Within PBE, the (11-20) surface of AlNb (P-6m2) (d_slab = 5.9 Å) is found to have a ⟨dNN⟩ of 2.750 angstrom, a film thickness t from the outermost nuclear positions of 4.128 angstrom and a shortest nearest-neighbor distance of 2.715 angstrom.